{"formula": "Ti2N2FBr", "case": "sheet, +0.5% biaxial strain in its plane", "xc": "HSE06", "remark": "doubtful", "E_vac − E_VBM [eV]": 7.14}
{"formula": "SnGeSe4", "case": "sheet, +1.2% biaxial strain in its plane", "xc": "PBEsol", "E_vac − E_VBM [eV]": 5.86}
{"formula": "PbSnSeTe", "case": "two-dimensional structure", "xc": "HSE06@PBE", "remark": "doubtful", "E_vac − E_VBM [eV]": 3.84}
{"formula": "In3BiSe3Te3", "case": "two-dimensional structure", "xc": "rSCAN", "remark": "doubtful", "E_vac − E_VBM [eV]": 5.84}